Simulation summary

TiW$_{3}$N$_{2}$ in Imm2, #44 by AM05 => calculated band-gap energy 0.00 eV
MoSTe in P3m1, #156, +1.5% biaxial strain in the (0001) plane, other dimensions held by PBE+rVV10L => calculated band-gap energy 0.00 eV